First-principles data

| Formula | Symmetry | System | Theory | Remark | Result |
|---|---|---|---|---|---|
| HfTiVSe6 | Cm | +3% uniaxial strain along [010], other dimensions held | BEEF-vdW | - | average DOS within approximately ±0.2 eV of the Fermi level 0.538 states/eV per atom; spin polarization near EF 79.37 %; max. atomic spin moment ms 1.294 Bohr magnetons; strain energy 5.827 meV atom⁻¹; uniaxial stress σ (positive in tension) 2.445 GPa |
| Mn3In2Si | Cmmm | - | r2SCAN | - | average volume per atom 16 A^3/atom |
| Ba2BiSbO6 | Cm | - | TASK | doubtful | imaginary part of the refractive index at 589 nm 0.274 |
| U3O8 | Cmmm | started as C222 | optB86b-vdW+U | - | max. atomic spin moment ms 1.061 Bohr magnetons |